AgGa7 (space group Fm-3m), neutral carbon at an interstitial site, 32-atom cell by DFT-PBEsol → largest displacement of a host atom 0.365 Å
In5GaN4As2 (space group Cm), neutral lithium at an interstitial site, 24-atom cell by DFT-r2SCAN → largest displacement of a host atom 0.111 Å
CsLaPbF6 (space group P3), neutral lanthanum self-interstitial, 27-atom cell by DFT-r2SCAN → largest displacement of a host atom 2.654 Å
Ba4Cu3O6Se (space group Im-3m), neutral oxygen self-interstitial, 28-atom cell by DFT-r2SCAN → largest displacement of a host atom 0.264 Å
Na2AgSbCl6 (space group R3), neutral O interstitial, 40-atom cell by DFT-r2SCAN → largest displacement of a host atom 0.739 Å
PbGe2Br6 (space group R-3m), neutral Pb-on-Ge antisite, 36-atom cell by r²SCAN+rVV10 (remark: doubtful: the cells may differ in a second way, such as a distortion that only some of them made, so their differences needn't come from the stated change) → largest displacement of a host atom 0.190 Å
HfZrInAl (space group P4mm), neutral hafnium self-interstitial, 32-atom cell by DFT-r2SCAN → largest displacement of a host atom 0.675 Å
Rb2KCu3As2 (space group R-3m), neutral rubidium self-interstitial, 32-atom cell by DFT-r2SCAN → largest displacement of a host atom 1.516 Å
Cu2STe (space group I-42d), neutral sulfur antisite on the copper site, 32-atom cell by DFT-r2SCAN → largest displacement of a host atom 0.686 Å
BaTi2Nb2O6 (space group P4/mmm), neutral O interstitial, 33-atom cell by DFT-r2SCAN → largest displacement of a host atom 0.174 Å
hexagonal perovskite Ba3CaRu2O9, neutral calcium self-interstitial, 30-atom cell by DFT-r2SCAN (remark: not the ground state) → largest displacement of a host atom 0.865 Å
La4Pt3Cu (space group Pmm2), neutral Cu interstitial, 32-atom cell by DFT-r2SCAN → largest displacement of a host atom 0.285 Å